Q: What does rev-vdW-DF2 give for the reaction N2H4* → 2 NH2* on Rh(111) precovered with 2.5 Me-amd per nm² (1.57 nm² cell, Me-amd: N,N'-dimethylacetamidinate) (remark: this method missed its lab check on clean surfaces' barriers)?
A: The transition-state energy relative to the adsorbed reactant is 0.55 eV and the reverse activation energy relative to the separately adsorbed products is 1.85 eV.

Q: What does r2SCAN+rVV10//rev-vdW-DF2 give for metal–ligand bond scission on Ir(100) (Ir(cyclo[C(CH2)CHCHCHCH])(cod)* → Ir(cod)* + cyclo[C(CH2)CHCHCHCH]*) (cod: 1,5-cyclooctadiene) (remark: the same calculation in rev-vdW-DF2 missed its lab check; an adsorbate's ring lies on the surface, and has nearly left its metal)?
A: The transition-state energy relative to the adsorbed reactant is 0.59 eV.

Q: What does optB88-vdW//rev-vdW-DF2 give for the reaction N2H4* → 2 NH2* on Ru(0001) precovered with 1.3 hfac per nm² (1.59 nm² cell, hfac: hexafluoroacetylacetonate) (remark: the same calculation in rev-vdW-DF2 missed its lab check on clean surfaces' barriers)?
A: The transition-state energy relative to the adsorbed reactant is 0.53 eV and the reverse activation energy relative to the separately adsorbed products is 1.56 eV.

Task: estimate the optB88-vdW//rev-vdW-DF2 result for the reaction MoH2(EtCp)2* → MoH(EtCp)2* + H* on Mo(110) (remark: the same calculation in rev-vdW-DF2 missed its lab check; an adsorbate's ring lies on the surface, and has nearly left its metal; it probably has a faster way to split).
Answer: transition-state energy relative to the adsorbed reactant 0.16 eV